Simulation summary

| crystal | space group | system | method | remark | magnetic moment [μ_B/atom] |
|---|---|---|---|---|---|
| CaMnRuSi2 | I-4m2 | (100) slab, 4.0 Å thick film | HISS | - | 0.87 |
| gamma-MnO2 | C2/m | (001) slab, 15.0 Å thick film | DFT-HSE06 | not the ground state | 1.00 |